tetragonal Cu3MnS4 (I-42m, no. 121); r²SCAN; copper 3d density of states at the Fermi energy per eV per copper atom 0.41; manganese 3d density of states at the Fermi energy per eV per manganese atom 0.42; sulfur 3p density of states at the Fermi energy per eV per sulfur atom 0.46
hexagonal LaNi4Cu (P-6m2, no. 187); r²SCAN; lanthanum 5d density of states at the Fermi energy per eV per lanthanum atom 0.27; lanthanum 4f density of states at the Fermi energy per eV per lanthanum atom 0.042; nickel 3d density of states at the Fermi energy per eV per nickel atom 0.85; copper 3d density of states at the Fermi energy per eV per copper atom 0.11
L21 Ni2CuSn; r²SCAN; nickel 3d density of states at the Fermi energy per eV per nickel atom 0.62; copper 3d density of states at the Fermi energy per eV per copper atom 0.12; tin 5s density of states at the Fermi energy per eV per tin atom 0.052; tin 5p density of states at the Fermi energy per eV per tin atom 0.38
LaYMo2Si2C (Cm); r²SCAN; lanthanum 5d density of states at the Fermi energy per eV per lanthanum atom 0.22; lanthanum 4f density of states at the Fermi energy per eV per lanthanum atom 0.033; yttrium 4d density of states at the Fermi energy per eV per yttrium atom 0.19; molybdenum 4d density of states at the Fermi energy per eV per molybdenum atom 0.44; silicon 3p density of states at the Fermi energy per eV per silicon atom 0.052; carbon 2p density of states at the Fermi energy per eV per carbon atom 0.038
tetragonal Ti8Co3Al4 (P-4m2, no. 115); r²SCAN; titanium 3d density of states at the Fermi energy per eV per titanium atom 0.74; cobalt 3d density of states at the Fermi energy per eV per cobalt atom 0.51; aluminum 3p density of states at the Fermi energy per eV per aluminum atom 0.25
La6GeSi2Br3 (C2/m); r2SCAN+rVV10; lanthanum 5d density of states at the Fermi energy per eV per lanthanum atom 0.71; lanthanum 4f density of states at the Fermi energy per eV per lanthanum atom 0.081; germanium 4s density of states at the Fermi energy per eV per germanium atom 0.001; germanium 4p density of states at the Fermi energy per eV per germanium atom 0.11; silicon 3p density of states at the Fermi energy per eV per silicon atom 0.088; bromine 4p density of states at the Fermi energy per eV per bromine atom 0.043
rhombohedral Sc4PdAgGa2 (R-3m, no. 166); r²SCAN; scandium 3d density of states at the Fermi energy per eV per scandium atom 0.62; palladium 4d density of states at the Fermi energy per eV per palladium atom 0.28; silver 4d density of states at the Fermi energy per eV per silver atom 0.084; gallium 4s density of states at the Fermi energy per eV per gallium atom 0.016; gallium 4p density of states at the Fermi energy per eV per gallium atom 0.41
tetragonal Ru2CuZn (P4mm, no. 99); r²SCAN; ruthenium 4d density of states at the Fermi energy per eV per ruthenium atom 0.70; copper 3d density of states at the Fermi energy per eV per copper atom 0.14; zinc 3d density of states at the Fermi energy per eV per zinc atom 0.013
Zr2Ru4Ga3 (C2/m); r²SCAN; zirconium 4d density of states at the Fermi energy per eV per zirconium atom 0.21; ruthenium 4d density of states at the Fermi energy per eV per ruthenium atom 0.58; gallium 4s density of states at the Fermi energy per eV per gallium atom 0.051; gallium 4p density of states at the Fermi energy per eV per gallium atom 0.14
L11 PdAg; r²SCAN; palladium 4d density of states at the Fermi energy per eV per palladium atom 0.72; silver 4d density of states at the Fermi energy per eV per silver atom 0.035
monoclinic Ca3YV4O12 (Pm, no. 6); r2SCAN+U; calcium 3d density of states at the Fermi energy per eV per calcium atom 0.006; yttrium 4d density of states at the Fermi energy per eV per yttrium atom 0.013; vanadium 3d density of states at the Fermi energy per eV per vanadium atom 0.36; oxygen 2p density of states at the Fermi energy per eV per oxygen atom 0.032
cubic NiCuZn2 (Fm-3m, no. 225); r²SCAN; nickel 3d density of states at the Fermi energy per eV per nickel atom 0.58; copper 3d density of states at the Fermi energy per eV per copper atom 0.087; zinc 3d density of states at the Fermi energy per eV per zinc atom 0.010
hexagonal LaCuZn (P-6m2, no. 187); r²SCAN; lanthanum 5d density of states at the Fermi energy per eV per lanthanum atom 1.33; lanthanum 4f density of states at the Fermi energy per eV per lanthanum atom 0.16; copper 3d density of states at the Fermi energy per eV per copper atom 0.080; zinc 3d density of states at the Fermi energy per eV per zinc atom 0.010
orthorhombic RhPd3As2 (Ibam, no. 72); r²SCAN; rhodium 4d density of states at the Fermi energy per eV per rhodium atom 0.53; palladium 4d density of states at the Fermi energy per eV per palladium atom 0.27; arsenic 4s density of states at the Fermi energy per eV per arsenic atom 0.064; arsenic 4p density of states at the Fermi energy per eV per arsenic atom 0.40
cubic Rh6Ga2B (Fm-3m, no. 225); r²SCAN; rhodium 4d density of states at the Fermi energy per eV per rhodium atom 0.75; gallium 4s density of states at the Fermi energy per eV per gallium atom 0.21; gallium 4p density of states at the Fermi energy per eV per gallium atom 0.11; boron 2p density of states at the Fermi energy per eV per boron atom 0.16
VRhPdZn (P4mm); r²SCAN; vanadium 3d density of states at the Fermi energy per eV per vanadium atom 0.95; rhodium 4d density of states at the Fermi energy per eV per rhodium atom 0.31; palladium 4d density of states at the Fermi energy per eV per palladium atom 0.20; zinc 3d density of states at the Fermi energy per eV per zinc atom 0.008